Calculated properties

According to HISS, Cd4SSe3 in R3m (+2% biaxial strain in the (0001) plane) has a computed smallest direct gap of 1.905 eV, an energy relative to the unstrained cell of 6.595 meV/atom and a mean in-plane stress, positive in tension of 1.887 GPa.

At the r2SCAN level, PtAl3 in Pmmn shows a density of states within about 0.2 eV of the Fermi level of 0.387 states/eV per atom.

At the r2SCAN+rVV10 level, trigonal ordered Hf₀.₂Zr₀.₈Se₂ in P3̄m1 (+2% uniaxial strain along [11-20]) (remark: without LO-TO splitting) shows a highest zone-center phonon of 261 cm-1.

At the PBEsol level, cubic In₄Co₄BiSb₃ in P4̄3m (+2% uniaxial strain along [110]) shows a volume of 20 Å³/atom.